DFT results

Compound & Symmetry & Theory & Result \\
\hline
Ce$_3$CmV$_4$O$_{16}$ & C222, #21 & r2SCAN+U & Ce-projected spin moment magnitude from a calculation with spin-orbit coupling 0.92 μ_B; Cm-site μ$_{spin}$ magnitude (incl. SO coupling) 6.28 μ_B; total spin moment (SOC included) 9.80 μB per formula unit \\
Ra$_2$MnZn$_2$As$_2$O$_2$ & I4/mmm, #139 & r²SCAN & Mn-projected spin moment magnitude from a calculation with spin-orbit coupling 4.03 μ_B \\